{"formula": "TiPtO4", "sg": "I41md", "case": "phosphorus-for-oxygen substitution (PO) (next to 2 Pt and 1 Ti), 1/24 substitution", "xc": "r2SCAN", "cell parameter a [Å]": 6.561, "c-axis lattice parameter [Å]": 6.153, "average nearest-neighbor distance at the 3-coordinate dopant site [Å]": 2.232, "ΔV/V (per-atom volumes) [%]": 3.099}
{"formula": "Co2Pt5Ni5", "sg": "C2/m", "case": "neutral nitrogen at an interstitial site (N(i)), 36-atom supercell", "xc": "HSE06", "remark": "doubtful: the cells may be in different spin or electronic states, so their differences needn't come from the stated change", "electronic density of states near the Fermi level (within about 0.4 eV) [states/eV per atom]": 0.322, "spin polarisation of the electronic states near the Fermi level [%]": -30.63, "total spin magnetic moment of the cell [μB]": 33.03, "maximum atom-resolved spin moment [μB]": 2.317}
{"formula": "WPd6Zn", "sg": "P4/mmm", "case": "neutral Pd-on-Zn antisite, 32-atom cell, from the pure elements", "xc": "PET-OMAD-S (machine-learned potential)", "formation energy [eV]": 1.4}
{"formula": "Ti3AlC", "sg": "R-3m", "case": "indium-for-aluminum substitution (InAl), 1/7 substitution", "xc": "r2SCAN+SOC", "electronic density of states near the Fermi level (within about 0.4 eV) [states/eV per atom]": 0.652}
{"formula": "Au4Ag3Sn2", "sg": "C2/m", "xc": "SG4", "remark": "doubtful: it includes the strain energy of another functional's geometry", "E_form [eV per atom]": -0.1}
{"formula": "MgHg2SSe2(010) surface", "sg": "Cmc21", "case": "7.3-Å-thick slab", "xc": "HLE16", "electron affinity (EA) [eV]": 5.2}
{"formula": "PdIn2", "sg": "Fddd", "xc": "MACE-MPA-0 (machine-learned potential)", "mean atomic volume [Å3/atom]": 21}
{"formula": "NaAcTe2", "case": "(11-20)-oriented film, around 9 Å thick, {110} surface in the parent cubic setting", "xc": "r2SCAN", "ionization energy [eV]": 4.6}